[LAK] AlInSc2N4 (Cmmm, No. 65), ε_[100] = +2%, uniaxial: volume per atom = 11.3 A^3/atom
[PW91] VTa2N3 (P-6, No. 174): volume per atom = 10.9 A^3/atom